clean (0001) surface of β-Si3N4, surface Si atom (bonded to 3 N, and to C of the adsorbate; 0.2 Å below the adsorbate-free surface's top heavy atom) beside intact adsorbed C2H4, adsorbate coverage of 0.67 per nm² by r2SCAN+rVV10 (remark: the surface is metastable, as it has a lower form) → smallest bond length d(Si–N) 1.64 Å, d_max(Si–N) 1.85 Å, Si–C(ads) bond length 1.89 Å
beta-Ga2O3, complex formed by a Li substitutional on Ga and a F substitutional on O, charge +1, spin 1, on the Ga site with 4 O at a mean 1.84 Å and the O site with 3 Ga at a mean 1.91 Å, about Cs symmetry, nucleus: Ga with 4 O at 1.83 to 1.86 Å, 3.31 Å from the atom with the most spin, mean of 2 alike by PBEsol on HSE06 geometries → C_Q(⁶⁹Ga) 17.3 MHz, Voronoi spin population of the atom -0.001 electrons
hexagonal La2O3 in P-3m1, Cr on La's site, net spin 1 μB at charge +4 and 0 μB at charge +3 by DD-r2SCAN (remark: an unsure charge correction) → offset ΔQ of the potential energy curve minima for charge states +4 and +3 3.55 amu^½ Å, largest single-atom relaxation between charge states +4 and +3 0.25 Å
x = 1.75 composition of a-SiOₓ modeled by Si40O70, reaction Si-O + HCl → Si-Cl + H-O of one molecule with one Si-O bond, one representative reaction site, 1.62 Å bond, target Si linked to 3 O and 1 Si, leaving-group O linked to 2 Si at 156° to that bond by r2SCAN+rVV10 (remark: the glass is a bond-switching model) → ZPE correction to the energy of the unreacted molecule next to the bond (relative to the free gas and bare glass) 0.08 eV, zero-point contribution to the energy of reaction (referenced to the isolated molecule and pristine glass) 0.15 eV
the aqueous oxidation of the Ge-H bond of GeH2(GeH3)-H (a cluster model of germanium) by H2O2 with NH3, 3 further explicit waters, etchant at 1 mol/L, its parts already together, one-step oxidation by ωB97M-V/SMD//B3LYP-D4 (remark: this method missed its lab check; the change with temperature is unreliable; B3LYP-D4 and ωB97M-V disagree, so the saddle may be misplaced; probably too high, as this functional overestimates saddles with a long O-O bond; ωB97M-V's barriers for Ge and SiGe are far above those from measured etch rates) → Gibbs free energy barrier at 80 °C (largest rise from the reactants or any preceding minimum) 169.7 kJ mol⁻¹, lg(k/s⁻¹) per bond from Eyring theory at 80 °C and c(preassociated etchant) = 1 mol/L -12.2
silylation channel of the gas-phase HfI4 + Si2Cl6 reaction leading to Hf(SiCl3)I3 + SiCl3I by transition-state theory with Eckart tunneling on PBE0-D3(BJ)//ωB97X-D3(BJ) (remark: not checked against measurements) → log10(k_∞/cm³ molecule⁻¹ s⁻¹) at 100 °C -40.4, log10(k_∞/cm³ molecule⁻¹ s⁻¹) at 200 °C -35.2, log10(k_∞/cm³ molecule⁻¹ s⁻¹) at 300 °C -31.8, log10(k_∞/cm³ molecule⁻¹ s⁻¹) at 400 °C -29.3
a bilayer of GaSe-type GaInS2 (S-Ga-In-S from the bottom) on ZrS2 in AbC BaaB stacking, sites lettered from the bottom, anions in capitals, strained to a common lattice by r2SCAN+rVV10 (remark: not checked against measurements) → energy relative to AbC AccA stacking 10.60 meV per unit cell, vertical distance between the nearest atomic planes of adjacent layers 3.125 Å, ΔV (top vacuum − bottom vacuum) -439.5 mV, interlayer shear mode frequency in the rigid-layer approximation 14.6 cm-1, rigid-layer breathing mode frequency 32.2 cm-1, interlayer charge transfer (electrons moved from the lower to the upper layer) 0.30 ×10¹² cm⁻²
H_i near the a-La2O3/a-SiO2 interface, located 5.5 Å from interface 1 within a-La2O3, at q = +2 bonded to 1 La + 1 O, at q = -1 bonded to 4 La, E_F at the amorphous La2O3 VBM, vs molecular H2 by HSE06 (remark: one site in one model; not converged with the cell's size; its depth differs with its charge; not checked against measurements) → E_form(q = -1) 3.26 eV
the aqueous half-reaction [TiOCl3(H2O)2]⁻ + e⁻ ⇌ [TiCl3(OH)2(H2O)]²⁻ by ωB97M-V/SMD//B3LYP-D4 with 12 explicit outer waters (remark: the method's mean absolute error on like measurements is 0.19 V) → E⁰ vs. standard hydrogen electrode -0.13 V
HCOOH* to HCO* + OH* conversion on an acac-precovered Mo(110) surface (2.3 acac per nm²), 1.75 nm² cell, acac: acetylacetonate by optB88-vdW//rev-vdW-DF2 (remark: the same calculation in rev-vdW-DF2 missed its lab check on clean surfaces' barriers; the layer rearranges into a higher form than its reference, and a lower one may exist; the layer rearranges into a lower form than its reference; the layer has a lower arrangement that the search missed) → transition-state energy relative to the separately adsorbed products 2.06 eV
dissociation of adsorbed RuF5 into adsorbed RuF4 and F on CH3-precovered Ru(0001) (5.9 CH3 per nm²), 1.02 nm² of surface per periodic cell by harmonic transition-state theory on rev-vdW-DF2 (remark: this method missed its lab check on clean surfaces' barriers; may be too fast, as any rise to the separated fragments isn't counted) → log10 of the forward rate constant in s⁻¹ at 200 °C 5.7, log10 of the forward rate constant in s⁻¹ at 300 °C 7.0, log10 of the forward rate constant in s⁻¹ at 400 °C 7.9, log10 of the reactive sticking coefficient at 300 °C, neglecting site blocking by the layer 0.0
polar Pca2₁ phase of HfO2 with 6.25 cat.% Sc and H on 3.12% of anion sites, zero stress, single Hf30Sc2O62H2 SQS cell, homogeneous polarization switching with polar and spacer layers interchanged by r2SCAN+rVV10 (remark: not checked against measurements) → ΔE between final and initial polarization states, E_final − E_initial, with dopants kept on their original sites 19.5 meV per formula unit, spontaneous polarisation along c, taken as half the switched charge 52.2 μC cm⁻²
amorphous GaZnO_x (Ga/Zn = 1/1), Zn atom (bonded to 4 O; 3.85 Å from the defect) at an O vacancy holding two H (charge 0; as two H on metals; the missing O was bonded to 2 Ga and 1 Zn; nearest metals Ga at 1.8 Å, Ga at 2.1 Å, Zn at 2.1 Å, Ga at 3.5 Å and Zn at 3.7 Å) by r²SCAN (remark: such values missed their lab check; a learned potential made the glass) → ⁶⁷Zn quadrupolar coupling constant C_Q 21.6 MHz, electric field gradient asymmetry parameter 0.45
amorphous InGaO_x (In/Ga = 1/1), O atom (bonded to 1 In and 2 Ga; 2.56 Å from the defect) at an O vacancy with one H 4.3 Å away (charge -1; as H on metal; the missing O was bonded to 1 In and 2 Ga; the metals nearest to the vacant site are Ga at 1.6 Å, Ga at 1.7 Å, In at 1.8 Å, Ga at 2.7 Å and Ga at 4.2 Å) by HSE06 on r2SCAN geometries (remark: such values missed their lab check; a learned potential made the glass; metals trap two of the electrons, and in HSE06 such forms are almost never as stable as charge +1) → C_Q(¹⁷O) 6.44 MHz
near-interface As vacancy at Al2O3 on As-terminated GaAs(001), 6.5 Å into the GaAs from interface 1, the upper As-terminated (001) face of GaAs against Al2O3, at a site bonded to 4 Ga by HISS (remark: one site in one model; not converged with the cell's size; the same calculation in HSE06 missed its lab check) → Hubbard U of the defect level, U_eff, with q = 0 as the middle charge state -0.07 eV
Pd in No. 225, He in an interstitial position, another low-energy configuration, He with 4 neighboring Pd, 1.61 Å from the closest Pd site of the perfect crystal by r²SCAN (remark: run without spin, though r2SCAN would give the crystal moments) → closest He-Pd contact 1.89 Å
gold in place of an niobium atom in amorphous NbN, averaged over sites by r²SCAN (remark: not checked against measurements; a learned potential made the glass; some hops differ from the host atom's; only 1 site gave a value; sites were chosen for an easy hop of the host's atom) → E_bind to an adjacent Nb vacancy (> 0 for attraction) -0.02 eV, ΔE_a vs Nb self-diffusion, vacancy hop (barrier difference − binding) -2.18 eV
H_i defect in amorphous In-Sn-Zn oxide, cation ratio In:Sn:Zn = 3:1:2 by HSE06 (relaxed in HSE06) (remark: a learned potential made the glass; not checked against measurements; the RPA puts such levels lower in energy; some of its traps are shallow in r2SCAN, and may ionise in a larger cell) → standard deviation of the (+1/-1) charge transition level over sites 0.15 eV, site-to-site variation (standard deviation) of the +1/-1 level, after any energetically favourable hop at each charge 0.14 eV
hydroxylated α-cristobalite SiO2(101) (single silanols, 4.9 OH/nm²), band of the Mo-O stretch of O bonded to Mo and Si (mixed with the Si-O stretch of O bonded to Mo and Si; bend of OH bonded to Si; one mode per cell) at the reacting site before the step O-MoCl4* + BEt3 → O-MoEtCl3* + BEt2Cl (earlier: MoCl5 binds at O-H and loses Cl as HCl), cell covering 1.6 square nanometres by rev-vdW-DF2 (remark: such values missed their lab check in r2SCAN+rVV10) → band position (harmonic approximation) 930 cm-1
Si2H6 adsorbed on Co/Si-terminated CoSi(100) precovered with 1.3 iPr-amd per nm², 1.56 nm² cell, iPr-amd: N,N'-diisopropylacetamidinate by optB88-vdW//rev-vdW-DF2 (remark: the same calculation in rev-vdW-DF2 missed its lab check on clean surfaces; it may split as it lands) → adsorbate binding energy (negative = attractive) -2.10 eV
pristine monoclinic ZrO2(-111), Cl atom (bonded to Mo; Cl-Mo 2.29 Å) of intact adsorbed MoOCl4, adsorbate coverage of 0.75 per nm² by r2SCAN+rVV10 (remark: partly dissociated, with a bond stretched by over 18%) → height h above the top non-H atom of the adsorbate-free slab 4.0 Å
Si-O bond scission in SiF3-OZr(OH)3 (Zr silicate cluster model) by aqueous F⁻, 3 extra explicit H2O, [etchant] = 1 M, associative pathway by PBE0-D3(BJ)/SMD//B3LYP-D4 (remark: this method missed its lab check; includes the metal's uptake of water; the metal may hold too few waters; forms with a further bridge, which can be much lower, were left out) → relative Gibbs energy of the pre-reactive complex (25 °C, separated reactants as zero) -17.2 kJ mol⁻¹, ΔG‡(TS1) vs. separated reactants (Si–F formation, 25 °C) -9.9 kJ mol⁻¹, Gibbs free energy of the first intermediate (adduct) relative to the separated reactants at 25 °C -29.8 kJ mol⁻¹, Gibbs free energy change from the isolated reactants to the second transition state (involving 2 H transfers) at 25 °C 0.4 kJ mol⁻¹, Gibbs energy ΔG of the 2nd intermediate (addition complex) relative to the infinitely separated reactants at 25 °C -14.1 kJ mol⁻¹, ΔG(TS3) vs. separated reactants (Si–O formation, H transfer, 25 °C) 7.9 kJ mol⁻¹
Ti transport along the Σ7 symmetric tilt grain boundary of fcc Rh (boundary plane (321), tilt axis [-111]) by PBEsol (remark: the same calculation in r2SCAN missed its lab check) → Ti_Rh–V_Rh pair migration barrier along [-111] 0.97 eV, Ti_Rh–V_Rh pair migration barrier along [1-45] 1.09 eV, E_m of the Ti interstitial/interstitialcy along [-111] 1.39 eV, E_m of the Ti interstitial/interstitialcy along [1-45] 1.39 eV
CH3CHCH2(a) → CH3CHCH(a) + H(a) on the Al-terminated (10-11) face of Ni2Al3 by optB88-vdW//rev-vdW-DF2 (remark: the same calculation in rev-vdW-DF2 missed its lab check) → E_TS − E_IS, with the adsorbed reactant as initial state 1.29 eV, apparent activation energy relative to the gas-phase reactant -0.35 eV
adsorbed XeF2 on clean GaAs(110), coverage 0.74 per nm², reacted: split into Xe (unbound), F (on Ga) and F (on As), 2 Xe-F bonds opened by r2SCAN+rVV10 → net Bader charge on the adsorbate's original atoms -1.40 e, vacuum level shift ΔE_vac due to adsorption 0.19 eV
single Ta atom adsorbed on the Au(111) surface at a biaxial tensile strain of 1.5% by PBEsol (remark: the same calculation in r2SCAN+rVV10 missed its lab check on metal adatoms; the adatom is metastable, as it's lower once it enters or rearranges the surface) → energy of adsorption from the free atom (negative for stable adsorption) -5.312 eV
short-circuited VN(111)/wz-Al0.86Sc0.14N(0001)/VN(111) heterostructure with each electrode terminated by its V plane, thickness 8 cation layers, zigzag-chain ordering of the minority cation, B1-VN strained to the film's in-plane lattice, single domain, abrupt interfaces, P pointing from the first layer to the last by r2SCAN+rVV10 (remark: not checked against measurements) → out-of-plane polar shift between the cation and anion sublattices at cation layer 7 0.58 Å, out-of-plane polar shift between the cation and anion sublattices at cation layer 8 0.61 Å
alpha-Ge, H in an interstitial position, at the measured lattice, charge 0, spin 1/2, about D3d symmetry, nucleus: Ge with 4 Ge at 2.45 Å, 9.24 Å from the atom with the most spin, mean of 6 alike by r2SCAN on HSE06 geometries (remark: this charge is never the stable one; probably depends on the cell's size) → Voronoi spin population of the atom 0.002 electrons
amorphous GaZnO_x (Ga/Zn = 5/1), O atom (bonded to 3 Ga and 1 Zn; to 2 Ga and 1 Zn without the defect; 2.72 Å from the defect) at interstitial H (charge -1; as a hydroxyl; nearest metals Ga at 2.4 Å, Ga at 2.5 Å, Ga at 2.5 Å, Ga at 2.6 Å and Zn at 2.6 Å) by HSE06 on r2SCAN geometries (remark: such values missed their lab check; a learned potential made the glass; metals trap two of the electrons; includes a lasting rearrangement of the glass; the sign means little, as η is near 1) → C_Q(¹⁷O) 2.92 MHz
NbAs in No. 109, suspended (112)-oriented film, 0.68 nm in thickness,, asymmetric slab of 6 atomic layers, ordered N adlayer (3.2 atoms/nm²) on the Nb-terminated top surface by PBEsol on rescaled r2SCAN geometries (remark: functionals differ widely on its moments) → largest atomic moment, m_max 0.00 Bohr magnetons
C in No. 227, substitutional S impurity, charge -1, spin 1/2, about C2v symmetry, nucleus: C with 4 C at 1.53 to 1.56 Å, 3.07 Å from the atom with the most spin, mean of 4 alike by HSE06 (remark: probably depends on the cell's size) → principal ¹³C hyperfine coupling constant of smallest magnitude 25.0 MHz, intermediate-magnitude principal value of the ¹³C hyperfine tensor 25.5 MHz, largest-magnitude principal value of the ¹³C hyperfine tensor 27.4 MHz, core polarisation term of the ¹³C isotropic HFCC 0.15 MHz
interstitial Au in amorphous Ta40W35Si25, relaxed from the largest voids, site-averaged by RPBE on r2SCAN geometries (remark: not checked against measurements; a learned potential made the glass; the glass settled further at some sites) → E_sol (ref. bulk Au) 1.22 eV